Formula & System & Method & Remark & ¹⁷O quadrupole coupling constant (C_Q) [MHz] \\
\hline
a-InGaZnO$_4$ (cooling rate 270 K/ps) & O atom (bonded to 1 Ga and 2 Zn; 3.66 Å from the defect) at interstitial H (charge +1; as a hydroxyl; nearest metals Zn at 2.6 Å, In at 2.6 Å, In at 2.7 Å, Ga at 3.4 Å and Ga at 3.4 Å) & LAK on r2SCAN geometries & such values missed their lab check; a learned potential made the glass & 5.04 \\